CaPtAs2 (Cmcm) was studied in r2SCAN, where its density of states within about 0.2 eV of the Fermi level equals 0.295 states/eV per atom.
Within r2SCAN, RuFe3Zn4 (P4/mmm) (with the lattice vectors of RuFe3Al4) (remark: doubtful: it relaxed to a cell whose proportions differ from the given one's by over 8%) is found to have a density of states within about 0.2 eV of the Fermi level of 0.506 states/eV per atom, a spin polarisation near the Fermi level of -48.86 % and a largest spin moment on one atom of 2.802 μB.
Within HSE06, Zr2WSi2 (P4/mbm) (+2.4% isotropic strain within the (001) plane) is found to have a density of states within about 0.2 eV of the Fermi level of 0.215 states/eV per atom.
Within LDA, Ti2Nb3Cu5 (P4/mmm) is found to have a density of states within about 0.2 eV of the Fermi level of 1.009 states/eV per atom.
Ga2TeS (P4/mmm) was studied in r2SCAN, where its density of states within about 0.2 eV of the Fermi level equals 0.323 states/eV per atom and its mean Fermi velocity equals 9.091 10⁵ m/s.
Within TPSS, Zr2CoNi (Amm2) is found to have a density of states within about 0.2 eV of the Fermi level of 0.843 states/eV per atom and a mean Fermi velocity of 2.975 10⁵ m/s.
Y4CuAuZn2 (Pmm2) (with the lattice vectors of Y4CdAuZn2) was studied in vdW-DF-C09, where its density of states within about 0.2 eV of the Fermi level equals 0.732 states/eV per atom.
Within r2SCAN, LaLuAsBi (R3m) (+3% isotropic strain within the (0001) plane) is found to have a density of states within about 0.2 eV of the Fermi level of 0.101 states/eV per atom, an energy relative to the unstrained cell of 16.12 meV/atom and a mean in-plane stress, positive in tension of 2.934 GPa.
Within r2SCAN+SOC, TaRuFeIn (F-43m) is found to have a density of states within about 0.2 eV of the Fermi level of 0.149 states/eV per atom.
Within PBEsol, HfNi5As (P4/mmm) (on the lattice of TiNi5As) is found to have a density of states within about 0.2 eV of the Fermi level of 0.440 states/eV per atom.
Within PBEsol, InGa2Se4 (P-42m) (+1.2% isotropic strain within the (100) plane) is found to have a density of states within about 0.2 eV of the Fermi level of 0.351 states/eV per atom, an energy relative to the unstrained cell of 0.169 meV/atom and a mean in-plane stress, positive in tension of 0.090 GPa.
Within r2SCAN+D3(BJ), Y3RhAgPdGa3 (P-6) is found to have a density of states within about 0.2 eV of the Fermi level of 0.750 states/eV per atom.